Formula; Case; Theory; Remark; Result
amorphous Ga-Zn oxide (Ga:Zn = 1:2); "O atom (bonded to 1 Ga and 2 Zn; 3.72 Å from the defect) at interstitial H (charge -1; as a hydroxyl; nearest metals Zn at 2.4 Å, Zn at 2.4 Å, Zn at 2.7 Å, Zn at 2.9 Å and Ga at 3.3 Å)"; r²SCAN; "such values missed their lab check; a learned potential made the glass; metals trap two of the electrons, and in HSE06 such forms are almost never as stable as charge +1; includes a lasting rearrangement of the glass"; "quadrupole coupling C_Q of ¹⁷O 4.42 MHz; field-gradient asymmetry η 0.76"
amorphous gallium-zinc oxide (2:1 Ga:Zn); "O atom (bonded to 2 Ga and 1 Zn; 3.46 Å from the defect) at an O vacancy with one H 2.8 Å away (charge -1; as H on metal; the missing O was bonded to 2 Ga and 1 Zn; the metals nearest to the vacant site are Ga at 1.5 Å, Ga at 1.5 Å, Zn at 2.6 Å, Ga at 3.5 Å and Zn at 3.5 Å)"; HSE06 on r²SCAN geometries; "such values missed their lab check; a learned potential made the glass; metals trap two of the electrons"; quadrupole coupling C_Q of ¹⁷O 5.38 MHz